Task: estimate the transition-state theory on optB88-vdW//r2SCAN+rVV10 (no better than guessing on published processes) result for the initial uptake of bis(ethylbenzene)molybdenum after the inhibitor bis(dimethylamino)dimethylsilane (100 Pa; a full layer wherever it stays) on bare TiN(100) surface versus an amorphous SiO2 surface with 4.1 OH per nm² (precursor pressure of 10 Pa) (remark: r2SCAN+rVV10 missed its lab check on sticking probabilities; first steps on ideal surfaces, not a film's selectivity; one patch of a glass that a learned potential made; the slab has a lower form; this approach missed its lab check on selectivity; uptake on SiO2 is rough; uptake on TiN(100) is rough).
Answer: lg of the uptake rate on TiN(100) relative to that on SiO2, at 150 °C 5.3, lg of the uptake rate on TiN(100) relative to that on SiO2, at 250 °C 3.7 and lg of the uptake rate on TiN(100) relative to that on SiO2, at 350 °C 11.2